Calculated properties

Formula & Symmetry & Case & Theory & Remark & Result \\
\hline
hexagonal La₂O₃ & - & (Hf_La + N_O) complex, charge +1, spin 1/2, on the O site with 6 La at a mean 2.73 Å, about C1 symmetry, nucleus: La with 6 O at 2.35 to 2.75 Å and 1 N at 2.82 Å, 2.82 Å from the atom with the most spin & DD-PBE0 on HSE06 geometries & this charge is never the stable one; the isotropic part lacks core polarization & isotropic hyperfine constant a_iso of ¹³⁹La 15.2 MHz; anisotropic ¹³⁹La hyperfine coupling constant b (A∥ = a + 2b) 13.9 MHz \\
bixbyite O₃Y₂ & - & (Al_Y + F_O) complex, +1 charge state, on the yttrium site with 6 oxygen neighbors between 2.25 and 2.33 Å & r2SCAN meta-GGA & such values missed their lab check & O 1s binding energy shift relative to defect-free bulk in the initial-state approximation (single atom 1.9 Å from the defect centre) 0.41 eV; O 1s binding energy shift from the defect-free crystal in the initial-state approximation, for one atom 2.0 Å from the defect centre (lower value of 2 site types at this distance) 0.41 eV; initial-state O 1s core-level binding energy shift relative to the pristine crystal for an atom 2.0 Å from the defect center (higher value of 2 inequivalent site types at that distance) 0.47 eV; O 1s binding energy shift relative to defect-free bulk in the initial-state approximation (single atom 3.3 Å from the defect centre) 0.43 eV; O 1s binding energy shift from the defect-free crystal in the initial-state approximation, for one atom 3.4 Å from the defect centre (lower value of 2 site types at this distance) -0.25 eV; initial-state O 1s core-level binding energy shift relative to the pristine crystal for an atom 3.4 Å from the defect center (higher value of 2 inequivalent site types at that distance) 0.30 eV \\
reactant complex of the gas-phase reaction Hf(N(CH3)2)3Cp + Si(NH2)4 → Hf(N(CH3)2)2(NH2)Cp + Si(NH2)3(N(CH3)2) & - & singlet; second reactant: a molecular model of an amino group; surface modeled: silicon nitride & ωB97X-D3(BJ) & - & entropy difference ΔS vs. free reactants (298 K, 1 bar) -175.0 J/(mol K); total Hirshfeld charge of the reactant 1 fragment 0.00 e \\
the aqueous cleavage of the Si-O bond of Si(C6H5)(OH)2-OSiH3 (a cluster model of a low-k film or a silane's monolayer) by HF2⁻ & - & 3 further explicit waters, etchant at 1 mol/L, associative path & LC-ωPBE-D3(BJ)/SMD//B3LYP-D4 & this method missed its lab check; in ωB97M-V/SMD it lies below a neighboring minimum, so is no barrier from that side & ΔG‡(TS2, H transfer) measured from the separated reactants at 25 °C 38.9 kJ/mol \\
MoN & Pnma & Rh_Mo center, chemical-potential range limited by precipitation of the pure elements or by vacancies forming spontaneously, without other compounds as competing phases & PBEsol on r²SCAN geometries & not checked against measurements; the perfect host can distort, which makes this less sure & dissolution energy of Rh from bulk Rh (Mo-rich) 2.38 eV; dissolution energy of Rh from bulk Rh (N-rich) 1.31 eV \\
AlN & - & (B_Al + B_Al) complex, charge -1, spin 1/2, about C1 symmetry, nucleus: Al with 4 N at 1.90 to 1.96 Å, 3.06 Å from the atom with the most spin & PBEsol on HSE06 geometries & this charge is never the stable one; the isotropic part lacks core polarization & ²⁷Al Fermi contact coupling A_iso 35.9 MHz; ²⁷Al anisotropic hyperfine constant b (A∥ = a + 2b) 1.70 MHz \\
interstitially incorporated W in amorphous Mo₂C & - & starting positions at the largest voids, after relaxation, mean over sites & RPBE on r²SCAN geometries & not checked against measurements; a learned potential made the glass & incorporation energy with respect to bulk W 1.31 eV \\
earliest transition state on the aqueous acid-hydrolysis path with H₃O⁺ for the Si-N bond of the silicon nitride cluster Si(OH)₃-NHSiH₃ & - & 2 further explicit waters, etchant at 1 mol/L, associative path; at this point: Si-O forms & ωB97M-V/SMD//B3LYP-D4 & - & Wiberg index of the scissile Si–N bond to the leaving group 0.55; intrinsic atomic orbital (IAO) charge on the Si center 1.90 e; IAO charge on the leaving N -0.94 e; WBI of the forming Si–O bond 0.08 \\
one CH4 molecule on free-standing graphene with a 16-atom hole (four rings, fused as in pyrene) whose 10 rim atoms are replaced by O & - & - & r²SCAN+rVV10 & r2SCAN+rVV10 missed its lab check on the few such cases measured & adsorption energy E_ads in the physisorbed state (negative when bound) -0.126 eV \\
clean p(2×2)-reconstructed Si(100) surface with asymmetric dimers & - & band of the symmetric C-H stretch of CH3 bonded to N (5 modes per cell) at the reacting site after the step HfCp(NMe2)3 → Hf(C5H5)(NMe2)2* + NMe2*, 1.2 nm² per periodic cell & DFT (PBEsol) & not checked against measurements; the product may have lower forms & IR intensity per cell from the dynamic dipole normal to the surface 74 km/mol \\
GaP & - & Rh_Ga center, ground-state structure at each charge state q & r2SCAN meta-GGA & the spin is unsure; not checked against measurements & lowest principal elastic dipole moment at charge 0 (positive sign: defect expands the lattice) -7.9 eV; intermediate eigenvalue of the elastic dipole tensor in charge state 0 (positive for lattice expansion) -7.3 eV; P1 in the 0 charge state (elastic dipole principal values ordered P1 ≥ P2 ≥ P3, positive for dilatation of the crystal) 6.3 eV \\
CMo₂ & Pbcn & Bᵢ diffusion, highest saddle point along the three-dimensional migration path, B adjacent to 1 C and 2 Mo & r2SCAN meta-GGA & - & lower B vibrational frequency ħω normal to the jump path in a rigid host lattice 88 meV; higher B vibrational frequency ħω normal to the jump path in a rigid host lattice 121 meV \\
the reaction O2* → 2 O* on Ru(10-15) precovered with 1.2 dmpd per nm² & - & 1.69 nm² cell, dmpd: 2,4-dimethylpentadienyl & rev-vdW-DF2 & this method missed its lab check on clean surfaces' barriers; an adsorbed state may be short-lived; it may split as it lands & activation energy from the adsorbed reactant 0.02 eV \\
amorphous oxide of In and Zn in the atomic ratio 1:2 & - & O atom (bonded to 4 Zn; 2.78 Å from the defect) at interstitial H (charge -1; as H on metal; nearest metals Zn at 1.6 Å, In at 1.9 Å, Zn at 2.1 Å, Zn at 2.6 Å and Zn at 3.2 Å) & LAK on r²SCAN geometries & such values missed their lab check; a learned potential made the glass; usually not the lowest form at this charge & ¹⁷O QCC (C_Q) 1.68 MHz \\
O_i in a-In-Ga-Zn-O (In:Ga:Zn = 1:4:1) & - & site hosting a peroxo group at defect charge 0, one O having Ga neighbors at 1.92 and 1.95 Å, its partner Ga at 2.03 Å and Zn at 2.06 Å & HISS & a learned potential made the glass; not checked against measurements, and a related check on crystals missed; a single hole may be bound too weakly; one site in one model; includes a lasting rearrangement of the glass & defect correlation energy U_eff -0.80 eV \\
fluorinated monoclinic HfO2(-111), with 18.3 F per nm² & - & top Hf atom (originally bonded to 6 F; already out on the surface, 6.3 Å from its lattice site) carrying 3 CF3COO (the surface has 3 F fewer), in a rebuilt form of the surface, 1.31 nm² cell & r²SCAN+rVV10 & includes a rearrangement of the surface; the surface has many rebuilt forms, and lower ones may exist; the surface is metastable, as it has a lower form & Bader charge on Hf 2.88 e; net Bader charge of all ligands -2.13 e; outward displacement Δz of the hafnium atom -0.39 Å; shortest bond distance from the Hf atom to the surface 2.17 Å; number of surface bonds retained by the Hf atom 2 \\
second transition state for Al–O bond breaking in Al₂O₃ wet etching by aqueous HF with H₃O⁺ (cluster model AlCl₂(H₂O)-OAl(OH)₂(H₂O)) & - & 3 further explicit waters, etchant at 1 mol/L, its parts already together, a path on which the metal first binds the new group; at this point: Al-O breaks & ωB97M-V/SMD//B3LYP-D4 & - & Wiberg index of the scissile Al–O bond to the leaving group 0.08; intrinsic atomic orbital (IAO) charge on the Al center 1.26 e; IAO charge on the leaving O -0.91 e \\
amorphous In-Ga oxide (In:Ga = 2:1) & - & Ga atom (bonded to 4 O; 3.10 Å from the defect) at an O vacancy with one H 4.1 Å away (charge -1; as H on metal; the missing O was bonded to 1 In and 2 Ga; the metals nearest to the vacant site are In at 1.6 Å, In at 1.6 Å, In at 2.9 Å, In at 3.2 Å and Ga at 3.5 Å) & LAK on r²SCAN geometries & such values missed their lab check; a learned potential made the glass; metals trap two of the electrons, and in HSE06 such forms are almost never as stable as charge +1 & NQCC C_Q for Ga-71 15.8 MHz \\
CH₂C(C)NCCHN* → CHC(C)NCCHN* + H* on Co/Si-terminated CoSi₂(110) & - & - & rev-vdW-DF2 & - & dTS(C-H), breaking bond 1.79 Å; ν_imag of the transition state (magnitude, slab frozen) 674 cm^-1; net Bader charge of the adsorbate at the transition state -4.06 e; ZPE difference between transition state and initial state -0.12 eV \\
the gas-phase insertion TaH3Cp2 + SiCl2 → TaH2(SiHCl2)Cp2 & - & - & PBE0-D3(BJ)//ωB97X-D3(BJ) & the same calculation in ωB97M-V missed its lab check on transition metals' reaction enthalpies & ΔrH(298 K) -237.3 kJ/mol \\
oxygen-doped P6₃mc InN with 2.78% substitution on the nitrogen sublattice (8.9×10²⁰ dopant atoms/cm³) & - & periodic dopants in the neutral charge state, lattice vectors of the r2SCAN-relaxed undoped host, spin-orbit effects omitted & LAK on r²SCAN geometries & not checked against measurements & doped-to-undoped band velocity ratio at the Fermi surface, corrected for supercell band folding 0.99; Fermi-surface spectral weight of the unfolded band 97 %; O-derived fraction of the band at the Fermi level EF 1.6 %; band weight on replaced host atom (undoped, at FS) 1.6 % \\
Bi at the Σ5 (001) twist grain boundary in bcc Mo & - & area per solute atom of 0.99 nm² & r2SCAN meta-GGA & not checked against measurements & free-surface segregation energy, ΔE_seg^FS, relative to substitutional solute in bulk Mo, for the lowest-energy site on either fracture surface (negative = segregation favored) -4.92 eV \\
the reaction Ti(CH3)Cl3* → Ti(CH3)Cl2* + Cl* on Si-terminated C54-TiSi2(111) precovered with 17.6 H per nm² & - & 1.36 nm² cell & harmonic transition-state theory on rev-vdW-DF2 & this method missed its lab check on clean surfaces' barriers; the layer has a lower arrangement that the search missed; the barrier may be far too high, as the path may not begin at the reactant's lowest pose; the saddle has no imaginary mode on a rigid slab; the surface itself rearranges; the search may have missed a lower arrangement of the layer; may include a further rebuilding of the surface; may be too fast, as any rise to the separated fragments isn't counted & log10 of the probability of reaction per impinging gas molecule at 300 °C, provided the layer does not block it -8.6 \\
clean amorphous Al₂O₃ surface & - & F atom (bonded to Al of the surface) of reacted WF6 (split into F5W (on Al and O) and F (on Al)), coverage = 0.90/nm2 & r²SCAN on r²SCAN+rVV10 geometries & one small patch, and a learned potential made the glass; other products may be lower & Bader charge on F in the ground state -0.86 e; Q_Bader of F (final state, incl. core-hole charge) -0.03 e; increase in the adsorbate's Bader electron population with the core hole (an overestimate of the charge transfer) 0.06 \\